* BaSrSbI (space group R3m): SevenNet-0 (machine-learned potential) elastic stiffness coefficient c44 12.21 GPa, ν_VRH 0.314, longitudinal sound speed in the polycrystalline material 3.259 km s⁻¹, shear sound speed (polycrystalline) 1.698 km s⁻¹, elastic-constant Debye temperature T_D 160.8 K
* In₄Ga₃AlAs₈ (space group P4̄m2): DFT-PBEsol (remark: doubtful: the gap is so narrow that the bands may be crossed or inverted) computed bandgap 0.02 eV
* Ge2Bi2S5 (space group Cm): DFT-r2SCAN heat of formation -0.28 eV/atom
* TaNbWMo (space group F4̄3m), +2.25% uniaxial strain along [001], other dimensions held: DFT-HSE06 near-Fermi-level density of states (DOS, window half-width ≈ 0.2 eV) 0.611 states/eV per atom, mean Fermi velocity ⟨v_F⟩ 7.654 10⁵ m/s, energy difference ΔE with respect to the unstrained lattice 8.421 meV atom⁻¹, uniaxial stress (tension positive) 7.209 GPa
* C₁₃H₆Cl₂N₃O₂ (space group P2₁/c), -3% biaxial strain in the (001) plane: N12-SX computed minimum direct band gap 1.197 eV
* MgCuSSe (space group R3m): vdW-DF-C09 (remark: doubtful: it includes the strain energy of another functional's geometry) heat of formation -0.66 eV/atom
* Cd₂Zn₂Se₃Te (space group C2), -0.5% biaxial strain in the (001) plane: mBEEF electron effective mass 0.11 mₑ
* SnTeS₄ (space group P1̄), +1% biaxial strain in the (100) plane: evGW@r²SCAN computed bandgap 1.76 eV